| Compound | Symmetry | Functional | Result |
|---|---|---|---|
| tetragonal Cs2Pb(NO3)2Cl2 | No. 141 | r2SCAN meta-GGA | computed least direct gap 3.18 eV; computed band gap with spin-orbit coupling 2.54 eV |
| SrAgP | P63/mmc | r2SCAN meta-GGA | highest phonon frequency 308 cm-1; highest longitudinal phonon frequency at gamma 275 cm-1; mean phonon frequency 143 cm-1; Debye temperature of the mean phonon frequency 274 K; widest phonon gap 14 cm-1; zero point energy 26.5 meV/atom |